Compound  Space group  System  Method  Remark  Result
EuCa6  No. 148  -  PBEsol  -  lattice parameter along the a axis 16.13 Å; c lattice constant 3.714 Å; density 2.335 g/cm³; mean nearest-neighbour distance 3.714 Å; mean Eu–neighbor distance (8 nearest neighbors) 3.724 Å
LuAgSn  No. 157  -  HISS  -  electronic density of states near the Fermi level (within about 0.4 eV) 0.111 states/eV per atom
PbSnTe2  -  (11-20) film, about 9 Å thick ({110} on the underlying cubic axes), with Se for the outermost Te  PBEsol  -  E_vac − E_CBM 3.93 eV
HfOsP  No. 157  As_{P} (next to 6 Hf and 3 Os), substituted fraction x = 1/9  r2SCAN  -  substitutional energy 0.95 eV
BaSc2O4  No. 141  Br_{O}, substituted fraction x = 1/16  r2SCAN  -  total magnetization of the cell 1 μ_B; largest on-site spin moment 0.191 μ_B
BaPd2SnSb  No. 129  -  HSE06  -  electronic density of states near the Fermi level (within about 0.4 eV) 0.427 states/eV per atom
Al3GaSb2As2  No. 35  -  PBEsol  -  bulk modulus 61 GPa
WZnAl2(100) slab  No. 119  5.5 Å slab  SCAN+rVV10  -  work function Φ 4.51 eV
MgGeN2 (magnesium germanium nitride)  No. 14  -  PET-OMat-S+D3(BJ) (machine-learned potential)  -  polycrystalline shear modulus in the Voigt-Reuss-Hill approximation 68.04 GPa; VRH-averaged elastic modulus E 175.0 GPa; ν (Hill average) 0.286; polycrystalline longitudinal sound velocity 7.373 km/s; transverse sound velocity v_t of the polycrystalline aggregate 4.037 km/s; Debye temperature (elastic) 578.6 K
CaLaPdAu(110) slab  No. 216  5.1 Å slab  PBEsol  -  work function Φ 2.71 eV
Y8InSe4  No. 87  -  PBEsol  -  volume 26.4 Å³ per atom
Ir2CoPt(11-20) slab  No. 160  4.0 Å slab  r2SCAN  -  computed E_gap 0.00 eV
TiZnIn2  No. 123  Mn_{Ti}, doped with 12.5% manganese  r2SCAN  -  lattice parameter along the a axis 4.251 Å; c lattice constant 4.121 Å; average distance from the dopant site to its 12 nearest neighbors 2.969 Å; relative change in volume per atom 0.428 %
SnGe5Si8  No. 160  v_{Ge}× (site 3 of 5), 42-atom cell, chemical potentials of the pure elements  HSE06  doubtful: it includes the strain energy of another functional's geometry  E_form 1.58 eV
K2Sc2As2O  I4/mmm  Ba substituting for K, 1 in 10  PET-MAD-S 1.6 (machine-learned potential)  -  substitutional energy -1.35 eV
CdZn7S6Te2  No. 156  -  DD-r2SCANH  -  computed largest spacing between adjacent energy levels near the Fermi level 1.511 eV; computed gap between the highest occupied and lowest unoccupied levels 1.511 eV
La3RhAg2In3  No. 157  In_{Ag}×, 27-atom cell, chemical potentials of the pure elements  HSE06  doubtful: it includes the strain energy of another functional's geometry  E_form -0.57 eV
NbCo5  No. 216  v_{Co}× (16-fold site), 24-atom supercell  HSE06  -  electronic density of states near the Fermi level (within about 0.4 eV) 0.364 states/eV per atom; degree of spin polarisation around E_F -13.02 %; total magnetization of the cell 29.78 μ_B; largest on-site spin moment 1.940 μ_B
RbAgHgTe2  C2/m  -  r2SCAN  -  heat of formation -0.53 eV/atom
SrCuGaN  No. 129  -  PBEsol  -  polycrystalline shear modulus in the Voigt-Reuss-Hill approximation 33.74 GPa; VRH-averaged elastic modulus E 89.34 GPa; c11 114.0 GPa; c12 61.64 GPa; c13 66.69 GPa; c33 151.5 GPa
VWRu(100) slab  No. 129  4.5 Å slab  PBEsol+DMFT  -  computed E_gap 0.00 eV
HfWN2  No. 174  -  PET-MAD-S 1.6 (machine-learned potential)  -  heat of formation -1.07 eV/atom
SrIn8  I4/mmm  (100) surface, 9.8 Å film  r2SCAN+D4  doubtful: the cells may differ in a second way, such as a distortion that only some of them made, so their differences needn't come from the stated change  work function Φ 3.93 eV
TaWB  No. 127  -  HSE06  -  electronic density of states near the Fermi level (within about 0.4 eV) 0.310 states/eV per atom
BiAlO3  -  (001)-oriented slab, approximately 10 Å thick, indexed in the ordered unit cell, with Ga on the outermost Bi sites  HSE06  -  computed E_gap 2.87 eV
ScPdAuZn  F-43m  -  HSE06  -  computed E_gap 0.00 eV
Mg2VI6  P-1  Cl substituting for I (next to 3 Mg), 1 in 24  BEEF-vdW  -  total magnetization of the cell 12 μ_B; largest on-site spin moment 2.681 μ_B
CoCu(10-11) slab  No. 166  8.5 Å slab  HSE06  doubtful: the cells may be in different spin or electronic states, so their differences needn't come from the stated change  electronic density of states near the Fermi level (within about 0.2 eV) 0.291 states/eV per atom; degree of spin polarisation around E_F -22.06 %
YMnGe(001) slab  No. 129  14.3 Å slab  r2SCAN  doubtful  work function Φ 2.63 eV
Cu3Ti-type Cu3Sn(001) slab  -  14.3 Å slab  r2SCAN  -  surface energy γ 0.89 J m-2
Ir3Cu2(10-11) slab  No. 166  9.2 Å slab  r2SCAN  -  mean nearest-neighbour distance 2.544 Å; film thickness t from the outermost nuclear positions 8.219 Å; closest atom–atom distance 2.497 Å
Cu6NbWTe8  P-4m2  neutral Te interstitial, 32-atom cell  PBEsol  -  electronic density of states near the Fermi level (within about 0.4 eV) 0.324 states/eV per atom